DFT results

Calculations on BiTeCl (P63mc) (+4.5% biaxial strain in the (0001) plane) with PBE+D3(BJ) yield a lattice strain perpendicular to the (0001) planes of -6.030 %. Calculations on LiAg3 (P63/mmc) (+1% biaxial strain in the (0001) plane) with DFT (PBEsol) yield a lattice strain perpendicular to the (0001) planes of -0.942 %. Calculations on HfSnS2Te2 (P3m1, trigonal) (+1% biaxial strain in the (0001) plane) with PBE+D3(BJ) yield a lattice strain perpendicular to the (0001) planes of -0.766 %. Calculations on La2PbHfO6 (R-3, rhombohedral) (+3% biaxial strain in the (0001) plane) with DFT (PBE) yield a lattice strain perpendicular to the (0001) planes of -1.461 %. Calculations on Sn2Pb3Si3 (R3m, rhombohedral) (+2% biaxial strain in the (0001) plane) with DFT (PBE) yield a lattice strain perpendicular to the (0001) planes of -1.005 %. Calculations on MoSeTe (P-6m2) (+1% biaxial strain in the (0001) plane) with PBE+D3(BJ) yield a lattice strain perpendicular to the (0001) planes of -0.430 %. With DFT (PBEsol), we obtain for Ag2Cu2Al (R3m, rhombohedral) (+0.8% biaxial strain in the (0001) plane) a lattice strain perpendicular to the (0001) planes of -0.644 %. Calculations on cinnabar-type HgSe (P3221, trigonal) (+1.5% biaxial strain in the (0001) plane) with PBE+D3(BJ) yield a lattice strain perpendicular to the (0001) planes of -1.188 %. Calculations on HfZrS2Se2 (P-3m1, trigonal) (+1% biaxial strain in the (0001) plane) with PBE+D3(BJ) yield a lattice strain perpendicular to the (0001) planes of -0.414 %. Calculations on WMoS4 (P-6m2, hexagonal) (+2% biaxial strain in the (0001) plane) with PBE+D3(BJ) yield a lattice strain perpendicular to the (0001) planes of -0.662 %. Calculations on Si3CGe2 (P3m1) (-4.5% biaxial strain in the (0001) plane) with DFT (PBEsol) yield a lattice strain perpendicular to the (0001) planes of 2.760 %. With DFT (LDA), we obtain for Pb2ZrSnO6 (R3m) (+0.8% biaxial strain in the (0001) plane) a lattice strain perpendicular to the (0001) planes of -0.678 %. Calculations on Ti4InAlC2 (P-6m2) (-3% biaxial strain in the (0001) plane) with DFT (PBEsol) yield a lattice strain perpendicular to the (0001) planes of 1.434 %. Calculations on 2H-AlN (+1.5% biaxial strain in the (0001) plane) with DFT (PBEsol) yield a lattice strain perpendicular to the (0001) planes of -0.935 %. With DFT (PBE), we obtain for SnSiGe2 (R3m, rhombohedral) (+2% biaxial strain in the (0001) plane) a lattice strain perpendicular to the (0001) planes of -0.756 %. With DFT (LDA), we obtain for InAlPSb (R3m, rhombohedral) (+1% biaxial strain in the (0001) plane) a lattice strain perpendicular to the (0001) planes of -0.581 %. With DFT (PBEsol), we obtain for low quartz (SiO2) (+2.25% biaxial strain in the (0001) plane) (remark: doubtful) a lattice strain perpendicular to the (0001) planes of -0.299 %. Calculations on WMo3Se4Te4 (P-6m2) (+2% biaxial strain in the (0001) plane) with rev-vdW-DF2 yield a lattice strain perpendicular to the (0001) planes of -1.102 %. Calculations on Ti4AlN3 (P63/mmc, hexagonal) (+1% biaxial strain in the (0001) plane) with DFT (PBEsol) yield a lattice strain perpendicular to the (0001) planes of -0.544 %. With DFT (PBEsol), we obtain for TiSi4C5 (R3m, rhombohedral) (+2% biaxial strain in the (0001) plane) a lattice strain perpendicular to the (0001) planes of -0.674 %. With DFT (PBEsol), we obtain for CdMgTe2 (P3m1, trigonal) (-1.6% biaxial strain in the (0001) plane) a lattice strain perpendicular to the (0001) planes of 1.364 %. With DFT (LDA), we obtain for Na3LiS4 (P-3m1, trigonal) (+2.4% biaxial strain in the (0001) plane) a lattice strain perpendicular to the (0001) planes of -0.813 %. Calculations on SnGe2Se3 (P-3m1) (+2% biaxial strain in the (0001) plane) with DFT (PBEsol) yield a lattice strain perpendicular to the (0001) planes of -1.829 %. Calculations on InGaAl2O6 (R3, rhombohedral) (-1.6% biaxial strain in the (0001) plane) with DFT (PBE) yield a lattice strain perpendicular to the (0001) planes of 1.083 %.